{"formula": "InP (indium(III) phosphide)", "case": "Sb(In) center, 1 × 10²⁰ cm⁻³ defects in the +1 charge state, 1 unpaired electron each, excluding scattering by free carriers", "xc": "PBEsol (partly with r²SCAN force constants) + T-matrix and Boltzmann transport", "remark": "the same calculation in r2SCAN missed its lab check on dopants that give free carriers; the defect's scattering is probably a little low; leaves out scattering by the defect's spin or reorientation; from a small supercell, whose images affect the defect strongly", "phonon heat conductivity at a temperature of 200 K [W m⁻¹ K⁻¹]": 28.2, "phonon heat conductivity at a temperature of 400 K [W m⁻¹ K⁻¹]": 15.8, "phonon heat conductivity at a temperature of 600 K [W m⁻¹ K⁻¹]": 10.7}
{"formula": "gas-phase reaction NiCl2(OH2) → NiCl2 + H2O", "xc": "a collision-limit estimate on ωB97M(2)//PBE0-D3(BJ)", "remark": "not checked against measurements", "upper-bound log10 k(p→∞) at 200 °C, with k in s⁻¹": 7.6, "upper-bound log10 k(p→∞) at 300 °C, with k in s⁻¹": 9.0, "upper-bound log10 k(p→∞) at 400 °C, with k in s⁻¹": 10.0}
{"formula": "fragmentation of surface-bound Ru(cyclo[CCHCHCHCHCH])(chd) into Ru(chd) and cyclo[CCHCHCHCHCH] adsorbates on ruthenium (10-15)", "case": "chd: 1,3-cyclohexadiene", "xc": "harmonic transition-state theory on RPBE//rev-vdW-DF2", "log10 of the forward rate constant in s⁻¹ at 200 °C": 1.2, "log10 of the forward rate constant in s⁻¹ at 300 °C": 3.3, "log10 of the forward rate constant in s⁻¹ at 400 °C": 4.7, "log10 of the reverse reaction rate per site in s⁻¹ at unit coverages and 300 °C": 1.0}
{"formula": "Ni2SrP2", "sg": "I4/mmm", "case": "cell and coordinates from the r²SCAN meta-GGA", "xc": "DFT-r2SCAN", "ballistic conductance per unit area across the (001) plane [×10¹⁵ S/m²]": 0.384, "ballistic conductance per unit area across the (100) plane [×10¹⁵ S/m²]": 0.821, "ballistic conductance per unit area across the (110) plane [×10¹⁵ S/m²]": 0.805, "ballistic conductance per unit area across the (101) plane [×10¹⁵ S/m²]": 0.793, "ballistic conductance per unit area across the (111) plane [×10¹⁵ S/m²]": 0.792}
{"formula": "pre-reactive complex for the protonolysis reaction SnCl2 + HCOOH → Sn(HCOO)Cl + HCl in the gas phase", "case": "singlet state", "xc": "ωB97X-D3(BJ)", "Sn-Cl bond length (bond that breaks during the reaction) [Å]": 2.45, "Sn-Cl Mayer bond order (bond broken by the reaction)": 0.77, "H-O bond length (bond that breaks during the reaction) [Å]": 1.00, "H-O Mayer bond order (bond broken by the reaction)": 0.86, "Sn–O distance (bond formed in the reaction) [Å]": 2.32, "Sn-O Mayer bond order (bond formed by the reaction)": 0.29}
{"formula": "CH2NH* → CH2N* + H* on the Al-terminated θ-CuAl2(001) surface", "xc": "r²SCAN+rVV10//rev-vdW-DF2", "remark": "the same calculation in rev-vdW-DF2 missed its lab check", "E_a from the adsorbed reactant [eV]": 1.61, "apparent activation barrier, referenced to the gas-phase reactant [eV]": -1.24}
{"formula": "gas-phase ligand exchange ZnCl2 + SiH3N(CH3)2 → Zn(N(CH3)2)Cl + SiH3Cl", "xc": "collision-limit rate theory on ωB97M-V//ωB97X-D3(BJ)", "remark": "not checked against measurements; no saddle was found, and the real rate may be far lower", "log10 of an upper limit on the rate constant (cm³ molecule⁻¹ s⁻¹) at 100 °C in the high-pressure limit": -19.6, "log10 of an upper limit on the rate constant (cm³ molecule⁻¹ s⁻¹) at 200 °C in the high-pressure limit": -17.3, "log10 of an upper limit on the rate constant (cm³ molecule⁻¹ s⁻¹) at 300 °C in the high-pressure limit": -15.9, "log10 of an upper limit on the rate constant (cm³ molecule⁻¹ s⁻¹) at 400 °C in the high-pressure limit": -14.9}
{"formula": "SiN* → N* + Si* on Mo(321)", "xc": "optB88-vdW//rev-vdW-DF2", "remark": "the same calculation in rev-vdW-DF2 missed its lab check; the barrier may be too low, as DFT didn't follow the whole path", "E_a from the adsorbed reactant [eV]": 0.40}
{"formula": "LuSi (lutetium monosilicide)", "sg": "Cmcm", "case": "N(i) center", "xc": "DFT-PBEsol", "remark": "not checked against measurements", "ΔE_f relative to the most stable N site (Lu-rich limit set by E_f = 0 for a native defect) [eV]": 0.76, "ΔE_f relative to the most stable N site (Si-rich limit set by E_f = 0 for a native defect) [eV]": 0.00, "formation energy relative to the most stable N site, at the midpoint of the chemical potential range [eV]": 0.00}
{"formula": "CH2-adsorbed hydroxylated α-Al2O3 (0001) surface, 15.3 bridging OH groups/nm²", "case": "coverage 0.73 per nm², reacted: CH3 (with H from the surface, on O)", "xc": "r²SCAN+rVV10", "remark": "not checked against measurements; other products may be lower", "ΔE_ads, reactive, from the gas phase (exothermic < 0) [eV]": -3.82}
{"formula": "the gas-phase ion-pair formation e⁻ + CHF2CF2CHF2 → CHF2CF2⁻ + CHF2⁺ + e⁻", "case": "parent molecule: 1,1,2,2,3,3-hexafluoropropane", "xc": "PBE0-D3(BJ)//ωB97X-D3(BJ)", "remark": "not checked against measurements", "thermodynamic threshold energy at 0 K [eV]": 11.13}
{"formula": "two-atom system of uncharged Be and Tc in free space", "case": "lowest potential curve found, separated-atom asymptote set to zero", "xc": "scalar-relativistic PBE0", "remark": "not checked against measurements", "interaction energy at a separation of 0.8 Å [eV]": 80.47, "interaction energy at a separation of 0.9 Å [eV]": 48.61, "interaction energy at a separation of 1 Å [eV]": 29.60, "interaction energy at a separation of 1.1 Å [eV]": 18.18, "interaction energy at a separation of 1.2 Å [eV]": 10.91, "interaction energy at a separation of 1.3 Å [eV]": 6.480}
{"formula": "ordered In0.125Al0.875N", "sg": "Cm", "case": "Si(i) center, ordered alloy, Δμ_Si = -2.71 eV relative to the elemental phase", "xc": "r²SCAN with HSE06 band edges", "remark": "a lower state may be missing; the guest may have taken a host atom's site; not converged with the cell's size; an unsure finite-size correction; not checked against measurements", "formation energy at the VBM for charge state +4 [eV]": -1.42, "ΔH_f (E_F = E_VBM + E_g/2) [eV]": 7.64}
{"formula": "the gas-phase abstraction Ti(N(CH3)2)4 + H → Ti(CH3NCH2)(N(CH3)2)3 + H2", "xc": "PBE0-D3(BJ)//ωB97X-D3(BJ)", "remark": "the same calculation in ωB97M-V missed its lab check on transition metals' reaction enthalpies", "enthalpy change of the reaction at 298 K [kJ mol⁻¹]": -55.7}
{"formula": "adsorbate-free cubic-phase TaN(100) with structural distortion", "case": "C atom (bonded to 3 H and C; one of 2 alike) of intact adsorbed acetylacetone (enol), adsorbed at an areal density of 0.65/nm²", "xc": "r²SCAN on r²SCAN+rVV10 geometries", "remark": "the thin slab distorts; the surface is metastable, as it has a lower form; at best metastable, as a reacted form is lower", "Bader effective charge of carbon in the ground state [e]": 0.00, "C Bader charge (core-hole state, incl. hole charge) [e]": -1.13, "number of electrons gained by the adsorbate on core-hole formation from Bader analysis, which overestimates the charge transfer": 0.44, "CLS_max − CLS_min for C 1s over like atoms (initial state) [eV]": 0.32}
{"formula": "Ruddlesden-Popper Sr2TiO4 supercell (4 f.u.) in which Pb replaces 2 of the Sr atoms", "case": "lowest arrangement found, stress-free, space group P-1, the ideal Ruddlesden-Popper cell's axes a ≤ b", "xc": "r²SCAN+rVV10", "remark": "not checked against measurements", "lattice constant a [Å]": 3.879, "unit-cell edge length b [Å]": 3.904, "c lattice parameter [Å]": 12.635, "unit-cell volume per formula unit (V/Z) [Å3]": 95.63, "average bond angle at the anions bridging octahedra [degrees]": 175.5, "maximum absolute deviation of the lattice angles α, β, γ from 90° [degrees]": 1.7}